Simulation summary

- Mn-Ni compound MnNi3 (space group R-3m), (0001) face, 10.1 Å thin film: DFT-r2SCAN net spin moment 1.5 Bohr magnetons per atom
- lithium iron titanium oxide (LiFeTi2O6) (space group R3): WC (remark: not the ground state) net spin moment 0.5 Bohr magnetons per atom
- Mn-Cr-Pt compound Mn3CrPt12 (space group Im-3m): DFT (LDA) net spin moment 0.9 Bohr magnetons per atom
- dysprosium iron silicide (DyFe4Si2) (space group P4_2/mnm), (100) face, 10.4 Å thin film: DFT-PBEsol net spin moment 1.3 Bohr magnetons per atom
- manganese germanide (Mn3Ge) (space group Pm-3n): DFT-r2SCAN net spin moment 2.8 Bohr magnetons per atom [expt.: Mn3Ge (D0_22, I4/mmm): saturation moment per atom 0.23 μB (298 K, composition Mn3.4Ge)]
- copper zirconium fluoride (Cu2ZrF8) (space group I422), (101) face, 4.7 Å thin film: HISS net spin moment 0.2 Bohr magnetons per atom
- Cr-Ir compound CrIr4 (space group I4/m), (001) face, 3.8 Å thin film: DFT-r2SCAN (remark: doubtful) net spin moment 0.2 Bohr magnetons per atom
- Cs2NiCl5 (space group I4mm), (100) surface, 10.8 Å film: HISS net spin moment 0.1 Bohr magnetons per atom
- Fe-Co-Pt-Ni compound Fe5Co2Pt2Ni (space group P4mm): DFT-r2SCAN net spin moment 2.1 Bohr magnetons per atom
- Co-Pt-Ni compound CoPt3Ni2 (space group C2/m): MS1 net spin moment 0.8 Bohr magnetons per atom
- Cr-Ru-Be-Sn compound Cr4Ru8Be3Sn (space group Pm-3m): DFT-r2SCAN net spin moment 0.2 Bohr magnetons per atom
- manganese molybdenum phosphide (MnMoP2) (space group P6_3/mmc): HSE12 net spin moment 0.7 Bohr magnetons per atom
- VPt2S4Te2 (space group C2/m), 2D form, layer count 1: HSE06+D3(BJ) (remark: doubtful) net spin moment 0.1 Bohr magnetons per atom
- NaRuPb2O6 (space group P21/c): DFT-HSE06 net spin moment 0.1 Bohr magnetons per atom
- Mn-Ru-In-Sn compound MnRu3In4Sn4 (space group P4): DFT-PBEsol net spin moment 0.2 Bohr magnetons per atom
- Ir-Co-Al compound Ir5CoAl4 (space group P4/mmm): DFT-PBEsol net spin moment 0.3 Bohr magnetons per atom
- Fe-Co compound Fe2Co3, slab model of the (0001) surface, parent-cubic {111} orientation, thickness of about 10 Å, with replacement of the outermost iron by ruthenium: DFT (LDA) net spin moment 0.5 Bohr magnetons per atom
- Hf2TiVO8 (space group Imm2): DFT-r2SCAN net spin moment 0.1 Bohr magnetons per atom
- Co-Pt-Ni compound CoPt2Ni (space group P4/mmm), (110) face, 3.8 Å thin film: DFT-PBEsol net spin moment 0.9 Bohr magnetons per atom
- copper iron antimonide (CuFeSb) (space group R3m), (11-20) face, 8.1 Å thin film: DFT-r2SCAN net spin moment 1.0 Bohr magnetons per atom
- RhMn3Se8 (space group P-3m1): r²SCAN+rVV10 net spin moment 0.7 Bohr magnetons per atom
- Mn-Pd-In compound MnPd2In (space group Fm-3m), (110) face, 6.7 Å thin film: AM05 net spin moment 1.1 Bohr magnetons per atom
- Fe-Rh-Co compound FeRhCo2 (space group I-4m2), (100) face, 5.4 Å thin film: DFT-HSE06 (remark: doubtful: the cells may be in different spin or electronic states, so their differences needn't come from the stated change) net spin moment 2.1 Bohr magnetons per atom
- Fe-Pd-Ni compound FePdNi4 (space group C2/m), (100) face, 15.1 Å thin film: DFT-HSE06 net spin moment 1.1 Bohr magnetons per atom
- cobalt tin fluoride (CoSnF6) (space group R-3), (10-10) face, 4.5 Å thin film: DFT-HSE06 net spin moment 0.4 Bohr magnetons per atom
- Ir-Co-Pt compound Ir2Co4Pt (space group Imm2), (100) face, 3.9 Å thin film: DFT (LDA) net spin moment 1.0 Bohr magnetons per atom
- rubidium titanium selenide (RbTiSe2) (space group C2/c), (001) face, 11.0 Å thin film: GAM net spin moment 0.2 Bohr magnetons per atom
- CoNi3Cu2 (space group P3m1), (11-20) surface, 7.4 Å film: BEEF-vdW net spin moment 0.6 Bohr magnetons per atom
- iron gallium sulfide (Fe2Ga2S5) (space group P6_3/mmc), 2D form, layer count 1: r²SCAN+SOC (remark: not the ground state) net spin moment 0.9 Bohr magnetons per atom
- Ca2Cu3, (10-10) film, about 11 Å thick, with Eu for the outermost Ca: HISS net spin moment 1.0 Bohr magnetons per atom
- TiTa2Se4 (space group C2/m), (110) surface, 13.1 Å film: DFT-r2SCAN net spin moment 0.2 Bohr magnetons per atom
- chromium chloride (CrCl3), 2D form: PBEsol+SOC net spin moment 0.8 Bohr magnetons per atom